According to optB88-vdW, Nb2MoAu2 [I4/mmm] has a DOS within ~0.2 eV of EF of 0.552 states/eV per atom. According to hybrid DFT (HSE06), Ge2SSe2Te [P3m1] (on the lattice of Pt2SSe2Te) has a DOS within ~0.2 eV of EF of 0.262 states/eV per atom. According to DFT (r2SCAN), MgGaAl [I4mm] has a DOS within ~0.2 eV of EF of 0.370 states/eV per atom, an average vF of 11.62 10⁵ m/s, a Drude ħω_p (rms average over x, y and z) of 9.842 eV, a free-carrier plasma energy in the ab plane of 10.46 eV, an ωp ∥ c of 8.464 eV and a (ρλ)_avg over directions of 7.071 10⁻¹⁶ Ω m². According to hybrid DFT (HSE06), Ag3In [P6_3/mmc] (on the lattice of Pd3In) has a DOS within ~0.2 eV of EF of 0.258 states/eV per atom. According to PBEsol+SOC, FeNbF6 [Fm-3m] (-1% biaxial strain in the (001) plane) has a DOS within ~0.2 eV of EF of 0.580 states/eV per atom, a largest single-site spin moment (m_max) of 3.572 μB and a maximum absolute m_orb over all atomic sites of 0.100 μB. At the DFT (r2SCAN) level, V2Ir3 [I4/mmm] shows a DOS within ~0.2 eV of EF of 1.387 states/eV per atom. According to WC, VNi2 [Immm] (on the lattice of MoNi2) has a DOS within ~0.2 eV of EF of 0.975 states/eV per atom and an average vF of 3.143 10⁵ m/s. According to MS1, ZrAgPdAl [I-4m2] (on the lattice of ZrRhPdAl) has a DOS within ~0.2 eV of EF of 0.442 states/eV per atom and an average vF of 3.573 10⁵ m/s.